Calculated properties

Task: estimate the r2SCAN result for cobalt at a Σ = 19 (331)[1-10] symmetrical tilt boundary in an fcc copper bicrystal (Γ = 1/1.11 atoms/nm²) (remark: not checked against measurements).
Answer: E_seg^FS (substitutional site in bulk Cu → most stable site on either fracture surface, negative = bound) -0.01 eV